DFT results

Formula, Space group, Method, Permittivity at 633 nm (ε1), Permittivity at 633 nm (ε2)
monoclinic AuLa₅S₄, No. 12, r²SCAN+rVV10, -3.5, 3.9
tetragonal Ga₂PdNiLa, No. 129, DFT-r2SCAN, -6.3, 16
tetragonal SnHg₂SiAs₄, No. 82, r²SCAN+rVV10, 10, 16
orthorhombic Pb₂Pd₃As, No. 36, DFT-r2SCAN, -6.8, 20
ScMgZrPd, P4mm, DFT-r2SCAN, -7.9, 18
tetragonal AlIn₂Y₂, No. 127, DFT-r2SCAN, 0.43, 22
orthorhombic Zn₂RhSc₃, No. 65, DFT-r2SCAN, -0.99, 14
tetragonal GaSr₄As₄, No. 137, r²SCAN+rVV10, 7.6, 2.7
CuSn2, I4/mcm, DFT-r2SCAN, -33, 32
tetragonal Ga₄InPt₃Sr₂, No. 115, DFT-r2SCAN, -9.6, 15
orthorhombic HgCaLi, No. 63, DFT-r2SCAN, -14, 11
tetragonal RhCoV₂, No. 123, DFT-r2SCAN, -3.4, 39
hexagonal GaCo₃, No. 194, DFT-r2SCAN, -11, 19
tetragonal Zn₂AuPtMg₂Sc₂, No. 115, DFT-r2SCAN, -5.7, 7.0
tetragonal MnNbTi₂, No. 123, DFT-r2SCAN, 4.4, 28
tetragonal CuRh₂MgB, No. 123, DFT-r2SCAN, -0.49, 16